tetragonal Cs$_{2}$MgF$_{4}$ (I4/mmm, tetragonal) / EOM-CCSD / mean photon energy of the F-centre absorption band by equation-of-motion CCSD 3.28 eV / EOM-CCSD excitation energy of the lowest F-center sub-band 3.067 eV / EOM-CCSD splitting of the F-centre absorption band 0.32 eV
cubic Mg$_{4}$Al$_{6}$O$_{12}$S (I$\bar{4}$3m, cubic) / EOM-CCSD / mean photon energy of the F-centre absorption band by equation-of-motion CCSD 3.39 eV / EOM-CCSD excitation energy of the lowest F-center sub-band 3.389 eV / EOM-CCSD splitting of the F-centre absorption band 0.00 eV